Calculated properties

One Kr atom in amorphous SiO2 was studied in r²SCAN on r²SCAN+rVV10 geometries (remark: not checked against measurements; a learned potential made the glass), where its dissolution energy at the most favourable site (referenced to the free gas, negative for binding, 5-cell median) equals -0.07 eV. Within r²SCAN+rVV10, one CO molecule in organosilicate glass (SiCOH) with two methyl groups to three Si (modelled as Si27C18O45H54) (remark: not checked against measurements; the glass is a bond-switching model) is found to have a dissolution energy at the most favourable site (referenced to the free gas, negative for binding, 5-cell median) of -0.27 eV and a dissolution energy at the most favorable site including zero-point energy (referenced to the free gas, negative for binding, median across 5 cells) of -0.24 eV.